First-principles data

1. beta-Ga2O3 in C2/m, Cd on Ga's site, on the Ga site with 6 O neighbours at a mean 2.00 Å, net spin 1 μB at charge 0 and 0 μB at charge -1: DD-r2SCAN (remark: the host also self-traps holes; from an extrapolated curve; such barriers missed their lab check, and real ones can be far lower) classical activation energy for hole capture at charge -1, from the CC diagram 0.25 eV
2. beta-Si3N4 in P63/m, B on Si's site next to C on Si's site, net spin 1 μB at charge -2 and 0 μB at charge -3: HISS (remark: the pair isn't bound at some charges; one vibration describes it poorly; such barriers missed their lab check, and real ones can be far lower) classical thermal barrier for electron capture from the 1D configuration-coordinate model, starting charge state -2 0.45 eV, Marcus activation energy for electron capture by the defect in charge state -2 0.12 eV, Marcus barrier for valence-band hole capture by the -3 charge state 0.79 eV
3. InGaZnO4 in P2/m, Sn on In's site next to Zn on Ga's site, with its cations ordered, on the In site with 6 O neighbours at a mean 2.19 Å, net spin 1 μB at charge +1 and 0 μB at charge 0: r2SCAN meta-GGA (remark: one charge would lose its carrier to a band; such barriers missed their lab check, and real ones can be far lower) classical thermal barrier for electron capture from the 1D configuration-coordinate model, starting charge state +1 1.15 eV
4. 4H-silicon carbide in P63mc, hexagonal, V_Si-As_Si complex, Si h site and Si k site, spin polarization 2 μB at q=+1, 3 μB at q=0, metastable atomic arrangement at q=+1: HISS (remark: the same atoms are lower as another defect; may be a broken-symmetry spin state; the spin is unsure; such barriers missed their lab check, and real ones can be far lower) classical activation energy for hole capture at charge 0, from the CC diagram 0.44 eV, Marcus barrier for valence-band hole capture by the 0 charge state 0.51 eV
5. α-quartz silica, Li_i-C_O complex, total magnetic moment 2 μB for q = +1 and 1 μB for q = 0, metastable configuration at q = +1: HISS (remark: the pair isn't bound at some charges; such barriers missed their lab check, and real ones can be far lower) classical activation energy for hole capture at charge 0, from the CC diagram 0.18 eV, Marcus barrier for valence-band hole capture by the 0 charge state 0.13 eV
6. θ-Al2O3 in C2/m, interstitial H, net spin 1 μB at charge 0 and 0 μB at charge -1: DD-r2SCAN (remark: one charge is never the lowest (negative U); such barriers missed their lab check, and real ones can be far lower) classical thermal barrier for electron capture from the 1D configuration-coordinate model, starting charge state 0 0.12 eV, Marcus activation energy for electron capture by the defect in charge state 0 0.23 eV, classical activation energy for hole capture at charge -1, from the CC diagram 0.83 eV, Marcus barrier for valence-band hole capture by the -1 charge state 0.30 eV
7. Si (silicon), Zn_Si-Sn_Si complex, M_tot = 1 μ_B at q = -1, M_tot = 0 μ_B at q = -2: HSE06 hybrid DFT (remark: such barriers missed their lab check, and real ones can be far lower) classical thermal barrier for electron capture from the 1D configuration-coordinate model, starting charge state -1 0.01 eV, Marcus activation energy for electron capture by the defect in charge state -1 0.01 eV, Marcus barrier for valence-band hole capture by the -2 charge state 1.14 eV
8. HfO2 in Pca21, Sr on Hf's site, net spin 1 μB at charge +1 and 0 μB at charge 0: HSE06 hybrid DFT (remark: the same atoms are lower as another defect; from an extrapolated curve; such barriers missed their lab check, and real ones can be far lower) classical activation energy for hole capture at charge 0, from the CC diagram 0.05 eV, Marcus barrier for valence-band hole capture by the 0 charge state 0.06 eV
9. AlN (aluminum nitride), V_N-V_Al complex, M_tot = 1 μ_B at q = -1, M_tot = 0 μ_B at q = -2: DD-r2SCAN (remark: the carrier changes its orbital on the way; such barriers missed their lab check, and real ones can be far lower) classical thermal barrier for electron capture from the 1D configuration-coordinate model, starting charge state -1 1.06 eV, Marcus activation energy for electron capture by the defect in charge state -1 1.25 eV, Marcus barrier for valence-band hole capture by the -2 charge state 0.90 eV
10. GaAs (gallium arsenide), Ga_As defect, M_tot = 3 μ_B at q = +1, M_tot = 2 μ_B at q = 0: HSE06 hybrid DFT (remark: the spin is unsure; from an extrapolated curve; such barriers missed their lab check, and real ones can be far lower) classical thermal barrier for electron capture from the 1D configuration-coordinate model, starting charge state +1 0.63 eV
11. GaN (gallium nitride), H_i-P_N complex, total magnetic moment 1 μB for q = 0 and 0 μB for q = -1, metastable configuration at q = -1: DD-r2SCAN (remark: one charge is never the lowest (negative U); such barriers missed their lab check, and real ones can be far lower) classical thermal barrier for electron capture from the 1D configuration-coordinate model, starting charge state 0 0.02 eV, Marcus activation energy for electron capture by the defect in charge state 0 0.00 eV, classical activation energy for hole capture at charge -1, from the CC diagram 1.90 eV, Marcus barrier for valence-band hole capture by the -1 charge state 0.38 eV
12. rutile germanium dioxide, Ta_Ge defect, M_tot = 0 μ_B at q = +1, M_tot = 1 μ_B at q = 0: DD-r2SCAN (remark: such barriers missed their lab check, and real ones can be far lower) classical thermal barrier for electron capture from the 1D configuration-coordinate model, starting charge state +1 0.00 eV, Marcus activation energy for electron capture by the defect in charge state +1 0.00 eV
13. C-type yttrium oxide, Sn_Y defect, 6-fold O-coordinated Y site, mean distance 2.28 Å, total magnetic moment 1 μB for q = -2 and 0 μB for q = -3: DD-r2SCAN (remark: one charge is never the lowest (negative U); such barriers missed their lab check, and real ones can be far lower) classical thermal barrier for electron capture from the 1D configuration-coordinate model, starting charge state -2 0.01 eV, Marcus activation energy for electron capture by the defect in charge state -2 0.01 eV
14. cubic indium oxide, Ir_In defect, 6-fold O-coordinated In site, mean distance 2.18 Å, total magnetic moment 3 μB for q = +3 and 2 μB for q = +2: HISS (remark: the carrier changes its orbital on the way; the host also self-traps holes; such barriers missed their lab check, and real ones can be far lower) classical activation energy for hole capture at charge +2, from the CC diagram 0.03 eV, Marcus barrier for valence-band hole capture by the +2 charge state 0.03 eV
15. m-zirconia, N_O defect, O site, CN = 3 (Zr), d_avg = 2.09 Å, M = 1 μB (q = +4), 0 μB (q = +3), metastable at q = +3: DD-r2SCAN (remark: it has rearranged away from the named sites; one charge is never the lowest (negative U); the host also self-traps holes; such barriers missed their lab check, and real ones can be far lower) classical activation energy for hole capture at charge +3, from the CC diagram 0.03 eV, Marcus barrier for valence-band hole capture by the +3 charge state 0.02 eV
16. MgO (magnesium oxide), C_O defect, M_tot = 2 μ_B at q = 0, M_tot = 1 μ_B at q = -1: DD-r2SCAN (remark: from an extrapolated curve; such barriers missed their lab check, and real ones can be far lower) classical thermal barrier for electron capture from the 1D configuration-coordinate model, starting charge state 0 1.12 eV, Marcus activation energy for electron capture by the defect in charge state 0 1.13 eV